DFT results

Task: estimate the B2GP-PLYP-D3(BJ)//ωB97X-D3(BJ) result for gaseous InCl2(OtBu) (name: (tert-butoxo)dichloroindium) (remark: not checked against measurements).
Answer: vertical IP 10.16 eV, electron affinity (vertical) 0.77 eV, AEA 2.04 eV and VDE of the anion 3.25 eV

Q: What does ωB97M-V//ωB97X-D3(BJ) give for gaseous As(vinyl)2 (name: divinylarsenic) (remark: not checked against measurements)?
A: The vertical IP is 7.40 eV, the AIE is 7.35 eV, the electron affinity (vertical) is 1.13 eV, the AEA is 1.25 eV and the VDE of the anion is 1.27 eV.

Q: What does ωB97M-V//ωB97X-D3(BJ) give for gaseous HfMeCl (name: chloro(methyl)hafnium) (remark: not checked against measurements)?
A: The vertical IP is 7.33 eV, the AIE is 6.99 eV, the electron affinity (vertical) is 0.65 eV and the AEA is 0.80 eV.

Q: What does PBE0-D3(BJ)//ωB97X-D3(BJ) give for gaseous ZrO2 (name: zirconium dioxide) (remark: not checked against measurements)?
A: The vertical IP is 9.06 eV, the electron affinity (vertical) is 1.57 eV, the AEA is 1.62 eV and the VDE of the anion is 1.69 eV.

Q: What does ωB97M-V//ωB97X-D3(BJ) give for gaseous GaMe(OH)2 (name: dihydroxo(methyl)gallium) (remark: not checked against measurements)?
A: The vertical IP is 11.04 eV, the AIE is 10.02 eV, the AEA is 0.14 eV and the VDE of the anion is 1.17 eV.

Q: What does r²SCAN-D4//ωB97X-D3(BJ) give for gaseous SiMe2(OH)2 (name: dihydroxydimethylsilane) (remark: not checked against measurements)?
A: The vertical IP is 9.99 eV and the AIE is 9.26 eV.

Q: What does ωB97M-V//ωB97X-D3(BJ) give for gaseous AlMeF2 (name: difluoro(methyl)aluminium)?
A: The vertical IP is 11.99 eV and the AIE is 10.76 eV.

Q: What does ωB97M-V//ωB97X-D3(BJ) give for gaseous Te(OH)(OEt) (name: ethoxo(hydroxo)tellurium) (remark: not checked against measurements)?
A: The vertical IP is 8.37 eV, the AIE is 8.02 eV, the AEA is 1.09 eV and the VDE of the anion is 2.75 eV.

Task: estimate the r²SCAN-D4//ωB97X-D3(BJ) result for gaseous SiHClI (name: chloroiodosilyl radical) (remark: not checked against measurements).
Answer: vertical IP 8.54 eV, electron affinity (vertical) 1.49 eV, AEA 2.39 eV and VDE of the anion 2.96 eV

Task: estimate the ωB97M-V//ωB97X-D3(BJ) result for gaseous HfCl3(NC4H8) (name: trichloro(pyrrolidino)hafnium) (remark: not checked against measurements).
Answer: vertical IP 8.98 eV, AIE 8.23 eV, AEA 0.59 eV and VDE of the anion 1.65 eV

Task: estimate the CCSD(T)//ωB97X-D3(BJ) result for gaseous RhMe2 (name: dimethylrhodium) (remark: not checked against measurements).
Answer: vertical IP 8.07 eV, electron affinity (vertical) 1.00 eV, AEA 1.09 eV and VDE of the anion 1.06 eV

Q: What does PBE0-D3(BJ)//ωB97X-D3(BJ) give for gaseous GaBr3(CO) (name: tribromo(carbonyl)gallium) (remark: not checked against measurements)?
A: The vertical IP is 10.11 eV, the AIE is 9.79 eV, the electron affinity (vertical) is 0.52 eV, the AEA is 2.09 eV and the VDE of the anion is 3.18 eV.